According to r²SCAN, NaLiO (P6$_3$/mmc, #194) has an average volume per atom of 10.3 Å^3/atom.

At the vdW-DF-cx level, NH$_4$AgCl$_4$ (P$\bar{4}$, #81) shows an average volume per atom of 18.7 Å^3/atom.